First-principles data

## rhombohedral Li6WO6 in No. 148
HSE06 hybrid DFT results
computed VBM–CBM gap: 5.02 eV

## Ge2Sn2TeSSe2 in Cm
TPSS results
computed VBM–CBM gap: 0.53 eV

## NaF2H in R-3m
HSE06@PBE results
computed VBM–CBM gap: 9.15 eV

## cubic Mg6GeO8 in No. 225, biaxially strained by +1.6% in the (001) plane, cell otherwise fixed
DFT (PBEsol) results
computed VBM–CBM gap: 4.01 eV

## monoclinic Ge2ZnO2Cl2 in No. 12
HSE06 hybrid DFT results
computed VBM–CBM gap: 3.38 eV

## rhombohedral Sc4RhCo2Hg in No. 166, +2.4% biaxial strain parallel to (0001)
HSE12 results
computed VBM–CBM gap: 0.00 eV

## rhombohedral Mg3Pt2Sn2 in No. 166
optPBE-vdW results
computed VBM–CBM gap: 0.00 eV

## SrPdSb2O6 in R3
DFT-LDA results
computed VBM–CBM gap: 0.54 eV

## orthorhombic TiW2Al6 in No. 21, under 12 GPa pressure
DFT (PBEsol) results
computed VBM–CBM gap: 0.00 eV

## FePb4 in P4/mcc, on the lattice of FeSn4
HSE06 hybrid DFT results
computed VBM–CBM gap: 0.00 eV

## trigonal Ti2Zr2S7Se in No. 156, cell parameters taken from Hf2Zr2S7Se
HSE03 results
computed VBM–CBM gap: 0.73 eV

## monoclinic KMgSbBr2Cl4 in No. 5
M05 results
computed VBM–CBM gap: 5.05 eV

## tetragonal MgMnSe2 in No. 115, under 6 GPa pressure
LMBJ results
computed VBM–CBM gap: 1.39 eV

## C3H9ClSi in P21/m
HSE06+D3 results
computed VBM–CBM gap: 7.24 eV

## LiBa4Bi3O12 in Im-3m, +1% uniaxial strain along [111]
DFT (PBEsol) results
remark: doubtful: two programs disagree under PBEsol
computed VBM–CBM gap: 0.34 eV

## monoclinic HfZrW2Se2Te6 in No. 6
HSE06 hybrid DFT results
computed VBM–CBM gap: 0.00 eV